{"compound": "Pt-Cd-Ag compound Pt6CdAg3", "space_group": "Pm, #6", "method": "GGA-PBEsol", "density of states within about 0.4 eV of the Fermi energy [states/eV per atom]": 0.705, "polycrystalline shear modulus in the Voigt-Reuss-Hill approximation [GPa]": 65.31, "VRH Young's modulus [GPa]": 177.5, "highest Γ-point phonon frequency of the simulation cell [cm-1]": 213.0, "mixing enthalpy with respect to R-3m Pt3Ag2 and R-3m Pt3Cd2 [meV per atom]": -21.51, "Poisson's ratio (Voigt–Reuss–Hill average)": 0.359}
{"compound": "N3Cl", "space_group": "Cmc21", "system": "at 2 GPa", "method": "PET-OMAD-S+D3(BJ) (machine-learned potential)", "remark": "doubtful: it relaxed to a cell whose proportions differ from the given one's by over 8%", "lowest zone-centre optic mode frequency (negative when imaginary) [cm-1]": 86.72}
{"compound": "KSnP", "space_group": "P3m1", "method": "HSE06", "computed Eg [eV]": 1.47}
{"compound": "RbAg2RhF6", "space_group": "R-3", "system": "+1.6% biaxial strain in the (11-20) plane", "method": "HSE06", "computed minimum vertical band gap [eV]": 3.794}
{"compound": "scandium aluminum nitride (Sc2AlN3)", "space_group": "P-3m1, #164", "system": "(0001) in-plane biaxial strain of -1.5%", "method": "MACE-MPA-0 (machine-learned potential)", "ΔE vs. the undeformed cell [meV per atom]": 7.934, "mean in-plane stress σ∥ (positive = tensile) [GPa]": -8.265}
{"compound": "Ag2PbSe2O8", "space_group": "R-3m, #166", "method": "DSH", "computed minimum vertical band gap [eV]": 5.672}
{"compound": "Ag-Pd compound Ag5Pd", "space_group": "R32, #155", "method": "r2SCAN+D3(BJ)", "density of states within about 0.2 eV of the Fermi energy [states/eV per atom]": 0.264}
{"compound": "Si5C2Ge3", "space_group": "R3m, #160", "system": "2 GPa", "method": "LDA", "V/N [A^3/atom]": 15.6}